Computed values

Li4Rb2KCsTe4 (I4mm)
functional: DFT (PBEsol)
aggregate shear-wave velocity V_S: 1.665 km/s
Debye temperature from elastic constants: 174.5 K